Formula  Space group  System  Functional  Remark  Result  measured
rutile tin(IV) oxide  -  +0.75% equibiaxial strain in (001)  PBEsol  -  direction-averaged hole mass m$_h$ (harmonic mean) 1.431 mₑ; strain-induced change in total energy 1.094 meV per atom; half-trace of the in-plane stress tensor (compression negative) 2.078 GPa  -
zinc-blende cadmium(II) telluride  -  (001) biaxial strain, ε$_∥$ = +1.5%, ε$_⊥$ = 0  SCAN  -  direction-averaged hole mass m$_h$ (harmonic mean) 0.175 mₑ; strain-induced change in total energy 4.014 meV per atom; half-trace of the in-plane stress tensor (compression negative) 1.236 GPa  unstrained CdTe (F-43m): hole mass 0.72 m_e
trigonal HgMg$_2$S$_3$  #156  -  PBEsol  -  direction-averaged hole mass m$_h$ (harmonic mean) 0.365 mₑ; G$_{VRH}$ 16.92 GPa; Hill-averaged Young's modulus 46.30 GPa; c$_{11}$ 88.33 GPa; c$_{12}$ 48.38 GPa  -
cubic ZrPtGe  #216  -  PBEsol  -  direction-averaged hole mass m$_h$ (harmonic mean) 0.394 mₑ; G$_{VRH}$ 65.10 GPa; Hill-averaged Young's modulus 171.9 GPa; c$_{11}$ 224.9 GPa; c$_{12}$ 127.3 GPa  -
rock-salt magnesium selenide  -  -  AM05  -  direction-averaged hole mass m$_h$ (harmonic mean) 0.349 mₑ  -
rhombohedral Cu$_2$ScGaO$_4$  #166  periodic 1/1 multilayer  LDA  doubtful  direction-averaged hole mass m$_h$ (harmonic mean) 2.049 mₑ  -
cubic CsAu (caesium auride)  #221  +2.4% equibiaxial strain in (110)  TASK  -  direction-averaged hole mass m$_h$ (harmonic mean) 0.273 mₑ  -
tetragonal CdPbSe$_2$  #115  -  LDA  -  direction-averaged hole mass m$_h$ (harmonic mean) 0.617 mₑ  -
ScBO3  R-3c  on the lattice of LuBO3  PBE  -  direction-averaged hole mass m$_h$ (harmonic mean) 1.832 mₑ  -
cubic calcium difluoride  -  +2% equibiaxial strain in (111)  LDA  -  direction-averaged hole mass m$_h$ (harmonic mean) 1.945 mₑ  -
tetragonal Cd$_3$STe$_2$  #119  -  PBEsol  -  direction-averaged hole mass m$_h$ (harmonic mean) 0.147 mₑ  -
CsCl-type CsBr  Pm-3m  -  PBEsol  doubtful  direction-averaged hole mass m$_h$ (harmonic mean) 1.018 mₑ  -
alpha-dilithium oxide  -  -  PBEsol  -  direction-averaged hole mass m$_h$ (harmonic mean) 1.336 mₑ  -
AgAlO2  P63/mmc  -  LDA  -  direction-averaged hole mass m$_h$ (harmonic mean) 3.446 mₑ  -
CuAu-ordered GaAlAs$_2$  #115  +0.8% [001] uniaxial strain  PBE  -  direction-averaged hole mass m$_h$ (harmonic mean) 0.152 mₑ  -
rhombohedral HfSiC$_2$  #160  uniaxial ε_[0001] = +2%, ε$_⊥$ = 0  r2SCAN  doubtful  direction-averaged hole mass m$_h$ (harmonic mean) 1.129 mₑ  -
rhombohedral ScAlN$_2$  #160  -  PBEsol  doubtful  direction-averaged hole mass m$_h$ (harmonic mean) 2.236 mₑ  -
rhombohedral CaCN$_2$ (calcium carbodiimide)  #166  at 8 GPa  PBE  -  direction-averaged hole mass m$_h$ (harmonic mean) 0.787 mₑ  -
rhombohedral CsBiSe$_2$  #166  -  LDA  doubtful  direction-averaged hole mass m$_h$ (harmonic mean) 0.553 mₑ  -
trigonal Al$_3$AsSb$_2$  #156  -1.5% [0001] uniaxial strain  PBEsol  -  direction-averaged hole mass m$_h$ (harmonic mean) 0.191 mₑ; strain-induced change in total energy 1.936 meV per atom; σ (uniaxial, tension positive) -1.489 GPa  -
tetragonal AlB$_2$N$_3$  #119  -1% equibiaxial strain in (100)  LDA  doubtful  direction-averaged hole mass m$_h$ (harmonic mean) 0.830 mₑ  -
sphalerite (zinc monosulfide)  -  at 4.5 GPa  PBEsol  -  direction-averaged hole mass m$_h$ (harmonic mean) 0.361 mₑ  ZnS (zincblende, F-43m) at ambient pressure: hole mass 0.59 m_e (300 K)
ThCr2Si2-type BaCu$_2$S$_2$  -  -  r2SCAN  doubtful  direction-averaged hole mass m$_h$ (harmonic mean) 0.495 mₑ  -
orthorhombic In$_2$GaN$_3$  #71  with the lattice vectors of Sc$_2$GaN$_3$  PBEsol  doubtful  direction-averaged hole mass m$_h$ (harmonic mean) 0.418 mₑ  -